DFT results

α-tin monoxide (space group P4/nmm) (ε_[110] = -3%, uniaxial) was studied in LDA (remark: without LO-TO splitting), where its highest Γ-point phonon frequency equals 535 cm^-1. lead chloride (space group P21/m) ((100) plane strained biaxially by +0.5%) was studied in r2SCAN, where its strain energy Es equals 0.151 meV per atom and its mean biaxial stress (tension positive) equals 0.158 GPa. Ti2Cr (space group Cmcm) (-1.5% biaxial strain in the (001) plane) was studied in optB86b-vdW, where its density of states within about 0.2 eV of the Fermi energy equals 1.312 states/eV per atom. AgAsSnS4 (space group Imma) was studied in PET-OMAD-S (machine-learned potential), where its lowest Γ-point phonon frequency excluding acoustic modes (imaginary reported as negative) equals 25.68 cm^-1.